Computed values

r2SCAN+rVV10//rev-vdW-DF2 run on MoOCl4 adsorbed on Mo(321) with a precoverage of 10.8 NH nm⁻², 1.11 nm² cell (remark: the same calculation in rev-vdW-DF2 missed its lab check on clean surfaces; the layer rearranges into a higher form than its reference, and a lower one may exist; a pose with a barely broken bond is lower; an adsorbed state may be short-lived; it may split as it lands) finished: adsorption energy difference from the bare surface (positive if weaker) = 2.96 eV
RPBE//rev-vdW-DF2 run on Ru(CH3)Cp(CO)2 adsorbed on Ru(0001) precovered with 6.3 CH3 per nm², 1.59 nm² cell (remark: the same calculation in rev-vdW-DF2 missed its lab check on clean surfaces; the layer rearranges into a higher form than its reference, and a lower one may exist; it may split as it lands; the search may have missed a lower arrangement of the layer) finished: adsorption energy difference from the bare surface (positive if weaker) = 2.16 eV